At the DD-PBE0 level, interstitial hydrogen in amorphous indium zinc oxide (In:Zn = 1:2) (156-atom cell, configuration 3) (remark: a learned potential made the glass; the activation energy is too high, to judge by measurements) shows a long-range diffusion barrier relative to the most stable site, q = +1 of 1.49 eV.

At the hybrid DFT (HSE06) level, interstitial H in amorphous In-Ga-Zn-O with an In:Ga:Zn atomic ratio of 1:4:1 (mean over samples) (remark: a learned potential made the glass; the activation energy is too high, to judge by measurements) shows a long-range diffusion barrier relative to the most stable site, q = +1 of 1.46 eV.

According to HSE06 (relaxed in HSE06), oxygen vacancy (V_O) in amorphous indium gallium zinc oxide with In:Ga:Zn = 3:1:1 (168-atom cell, configuration 6) (remark: a learned potential made the glass; not checked against measurements) has a long-range diffusion barrier relative to the most stable site, q = +2 of 1.80 eV.

At the HISS level, interstitial hydrogen in amorphous indium gallium oxide (In:Ga = 2:1) (180-atom cell, configuration 8) (remark: a learned potential made the glass; the activation energy is too high, to judge by measurements) shows a long-range diffusion barrier relative to the most stable site, q = +1 of 1.58 eV.